Be3VO4 (space group Pm-3m) was studied in DFT (PBEsol), where its aggregate shear-wave velocity VS equals 5.189 km/s and its θD from the mean sound velocity equals 889.6 K. Within DFT (r2SCAN), In2AlP2As (space group P3m1, no. 156) is found to have an aggregate shear-wave velocity VS of 2.877 km/s and a θD from the mean sound velocity of 327.6 K. NbW2Mo (space group Pm, no. 6) was studied in DFT (PBE), where its aggregate shear-wave velocity VS equals 2.863 km/s and its θD from the mean sound velocity equals 374.6 K. tetragonal perovskite RbTaO3 was studied in DFT (PBE), where its aggregate shear-wave velocity VS equals 2.942 km/s and its θD from the mean sound velocity equals 402.6 K.